BEEF-vdW, on RPBE's structures run on (110) Ti₅Si₄ surface [P4₁2₁2, no. 92] finished: adsorption energy of O by BEEF-vdW = -2.83 eV
BEEF-vdW, on RPBE's structures run on MgZr3 [Pm-3m], (100) surface finished: adsorption energy of O by BEEF-vdW = -3.50 eV
BEEF-vdW, on RPBE's structures run on (101̄0) AlTi₃N₂ MAX phase surface finished: adsorption energy of O by BEEF-vdW = -2.66 eV
BEEF-vdW, on RPBE's structures run on (111) C54 TiGe₂ surface [Fddd, no. 70], slab: large finished: adsorption energy of O by BEEF-vdW = -0.96 eV
BEEF-vdW, on RPBE's structures run on Hf5FeSb2 [I4/mcm], (100) surface finished: adsorption energy of O by BEEF-vdW = -3.15 eV
BEEF-vdW, on RPBE's structures run on (112) Fe₂Co₅ surface [C2/m, no. 12] finished: adsorption energy of O by BEEF-vdW = -0.35 eV
BEEF-vdW, on RPBE's structures run on (111) L12 Fe₃Ga surface finished: adsorption energy of O by BEEF-vdW = -0.50 eV
BEEF-vdW, on RPBE's structures run on (101̄3) Mn₂Fe₃Al₄ surface [P3̄m1, no. 164] finished: adsorption energy of O by BEEF-vdW = -1.41 eV